First-principles data

formula; symmetry; method; Na-projected mean phonon frequency [cm⁻¹]; Zn-projected mean phonon frequency [cm⁻¹]; H-projected mean phonon frequency [cm⁻¹]; Se-projected mean phonon frequency [cm⁻¹]
NaZnHSe; R-3m; r²SCAN; 134; 139; 963; 138